According to PET-MAD-S 1.6 (machine-learned potential), the point defect Au_Sn[0] in Pt6AuSn (P4/mmm) (32-site supercell, all Δμ = 0 relative to the elemental phases) has a formation energy E_f of 2.00 eV. According to DFT (LDA), the point defect V_Zn[0] in YZrZn4 (F-43m) (24-site supercell, all Δμ = 0 relative to the elemental phases) (remark: doubtful: it includes the strain energy of another functional's geometry) has a formation energy E_f of 1.84 eV. At the DFT-HSE06 level, a neutral As vacancy (site 3 of 3) in Al7P3As3Sb (Imm2) (28-atom cell, from the pure elements) (remark: doubtful: it includes the strain energy of another functional's geometry) shows a formation energy E_f of 4.40 eV. At the DFT-r2SCAN level, the point defect V_Nb[0] (site 2 of 2) in Nb4AlGeC2 (P-6m2) (32-site supercell, all Δμ = 0 relative to the elemental phases) shows a formation energy E_f of 4.11 eV. According to r2SCAN+rVV10, the point defect Cr_Sc[0] in ScVCr2O6 (R3) (40-site supercell, all Δμ = 0 relative to the elemental phases) (remark: doubtful: it includes the strain energy of another functional's geometry) has a formation energy E_f of 3.43 eV. At the SG4 level, the point defect V_Mo[0] (site 1 of 3) in ordered Ta2W0.5Mo2.5 (P4/mmm) (40-site supercell, all Δμ = 0 relative to the elemental phases) (remark: doubtful: it includes the strain energy of another functional's geometry) shows a formation energy E_f of 3.71 eV. According to r2SCAN+D3(BJ)-ATM, the point defect V_Al[0] in AuAlS2 (P4_2/m) (32-site supercell, all Δμ = 0 relative to the elemental phases) has a formation energy E_f of 5.76 eV. At the DFT-HSE06 level, the point defect V_O[0] (site 2 of 4) in TiRu3O8 (P2/m) (48-site supercell, all Δμ = 0 relative to the elemental phases) (remark: doubtful: it includes the strain energy of another functional's geometry) shows a formation energy E_f of 2.49 eV. At the DFT-PBEsol level, the point defect Ta_Nb[0] (site 2 of 6) in Ta2Nb6AsP7 (Pm) (32-site supercell, all Δμ = 0 relative to the elemental phases) shows a formation energy E_f of 0.17 eV. At the MACE-MPA-0 (machine-learned potential) level, the point defect V_O[0] (3-fold site) in RbKI2O6 (Pm) (30-site supercell, all Δμ = 0 relative to the elemental phases) shows a formation energy E_f of 1.66 eV. At the DFT (LDA) level, a neutral Sc vacancy (site 4 of 4) in Sc4In2AlN7 (Cm) (42-atom cell, from the pure elements) (remark: doubtful: it includes the strain energy of another functional's geometry) shows a formation energy E_f of 9.62 eV. At the DFT-HSE06 level, a neutral Ba-on-Mg antisite in BaMgGa3 (I-4m2) (25-atom cell, from the pure elements) (remark: doubtful: it includes the strain energy of another functional's geometry) shows a formation energy E_f of 1.88 eV. According to DFT-PBEsol, the point defect V_O[0] (next to 2 Fe) in Sr3Fe2SnO9 (P-3) (45-site supercell, all Δμ = 0 relative to the elemental phases) has a formation energy E_f of 1.60 eV. At the MACE-MPA-0 (machine-learned potential) level, the point defect Ir_Co[0] in ScIrCoB2 (I-4m2) (25-site supercell, all Δμ = 0 relative to the elemental phases) shows a formation energy E_f of 0.11 eV. At the DFT-r2SCAN level, the point defect V_P[0] in La3P2S (P-3m1) (54-site supercell, all Δμ = 0 relative to the elemental phases) shows a formation energy E_f of 4.22 eV. According to DFT-PBEsol, the point defect V_Ga[0] in BaZn3Ga (I4mm) (25-site supercell, all Δμ = 0 relative to the elemental phases) has a formation energy E_f of 1.14 eV. According to DFT-HSE06, the point defect V_Nb[0] in Zr2NbAu (P4/mmm) (32-site supercell, all Δμ = 0 relative to the elemental phases) (remark: doubtful: it includes the strain energy of another functional's geometry) has a formation energy E_f of 1.80 eV. At the MACE-MPA-0 (machine-learned potential) level, a neutral Si vacancy (site 2 of 2) in LuSi2NbO8 (I-4) (48-atom cell, from the pure elements) shows a formation energy E_f of 12.92 eV. At the DFT-HSE06 level, the point defect Mg_Nb[0] in MgNbPd6 (P4/mmm) (32-site supercell, all Δμ = 0 relative to the elemental phases) (remark: doubtful: it includes the strain energy of another functional's geometry) shows a formation energy E_f of 0.43 eV. According to SevenNet-l3i5 (machine-learned potential), the point defect C_i[0] in VCr3 (Cmcm) (32-atom host supercell, V-rich regime) has a formation energy E_f of 0.65 eV. At the SOGGA level, a neutral S interstitial in KVS2O8 (R-3) (36-atom cell, from the pure elements) (remark: doubtful: it includes the strain energy of another functional's geometry) shows a formation energy E_f of 3.15 eV. At the DFT-PBEsol level, the point defect Ir_i[0] in SrIrIn2Ga2 (Pmma) (24-site supercell, all Δμ = 0 relative to the elemental phases) shows a formation energy E_f of 0.68 eV. At the DFT-r2SCAN level, the point defect Tc_i[0] in CsTcCl6 (R-3m) (32-site supercell, all Δμ = 0 relative to the elemental phases) shows a formation energy E_f of 1.58 eV. According to r2SCAN+D3(BJ)-ATM, the point defect v_Br[0] (site 2 of 3) in Na3VBr6 (C2) (30-site supercell, all Δμ = 0 relative to the elemental phases) has a formation energy E_f of 2.20 eV. At the DFT-HSE06 level, the point defect V_Ge[0] in Ta5BGe3 (P6_3/mcm) (36-site supercell, all Δμ = 0 relative to the elemental phases) (remark: doubtful: it includes the strain energy of another functional's geometry) shows a formation energy E_f of 2.46 eV. At the DFT-r2SCAN level, the point defect Ga_Ni[0] (site 2 of 2) in Ni2GaS3 (Cc) (36-site supercell, all Δμ = 0 relative to the elemental phases) shows a formation energy E_f of -0.56 eV. At the rVV10 level, a neutral Cl vacancy in Mn2SCl2 (C2/m) (30-atom cell, from the pure elements) shows a formation energy E_f of 3.54 eV. At the DFT-r2SCAN level, the point defect V_Sr[0] in Sr2ZrTiO6 (C2/m) (30-site supercell, all Δμ = 0 relative to the elemental phases) shows a formation energy E_f of 9.59 eV. At the r2SCAN+SOC level, the point defect V_Si[0] in LaNi4Si (Cmmm) (36-site supercell, all Δμ = 0 relative to the elemental phases) shows a formation energy E_f of 3.22 eV. At the PET-OMat-S (machine-learned potential) level, the point defect Y_Pd[0] (next to 8 Pd and 4 Y) in Y2Pd5Ag (I4/mmm) (32-site supercell, all Δμ = 0 relative to the elemental phases) shows a formation energy E_f of 1.16 eV. According to PET-OMat-S (machine-learned potential), the point defect V_Ge[0] (site 3 of 3) in SnGe3SeTe3 (R3m) (32-site supercell, all Δμ = 0 relative to the elemental phases) has a formation energy E_f of 0.25 eV. According to OFR2, a neutral V-on-Ag antisite in KAg2VO4 (I-42m) (32-atom cell, from the pure elements) (remark: doubtful: it includes the strain energy of another functional's geometry) has a formation energy E_f of -1.31 eV.